Calculated properties

We ran PBE on GaTaC₂ [R3m] (remark: without LO-TO splitting) and found that its highest phonon wavenumber at q = 0 (without LO–TO splitting) is 765 1/cm.

When a sheet of GeSe (-1% biaxial strain in its plane) is calculated with LDA (remark: without LO-TO splitting), the highest phonon wavenumber at q = 0 (without LO–TO splitting) is 234 1/cm.

When lithium tantalate [Cmcm] ((100) in-plane biaxial strain of -3%, no out-of-plane cell relaxation) is calculated with PBEsol (remark: without LO-TO splitting), the highest phonon wavenumber at q = 0 (without LO–TO splitting) is 913 1/cm.

When Hg₂AsF [P3m1] is calculated with SevenNet-0 (machine-learned potential) (remark: without LO-TO splitting), the highest phonon wavenumber at q = 0 (without LO–TO splitting) is 253 1/cm.

We ran MACE-MPA-0 (machine-learned potential) on Cu3In [Pm-3m] (on the lattice of Ag3In) (remark: without LO-TO splitting) and found that its highest phonon wavenumber at q = 0 (without LO–TO splitting) is 90 1/cm.

When ordered CdSe₀.₅Te₀.₅ [P3m1] (pressure: 8 GPa) is calculated with PBEsol (remark: without LO-TO splitting), the highest phonon wavenumber at q = 0 (without LO–TO splitting) is 227 1/cm.

We ran PBE on KMgP [P4/nmm] (remark: without LO-TO splitting) and found that its highest phonon wavenumber at q = 0 (without LO–TO splitting) is 334 1/cm.

When NaLaZr₂O₆ [Imm2] (uniaxial strain ∥ [010]: -1%) is calculated with PBEsol (remark: without LO-TO splitting), the highest phonon wavenumber at q = 0 (without LO–TO splitting) is 784 1/cm.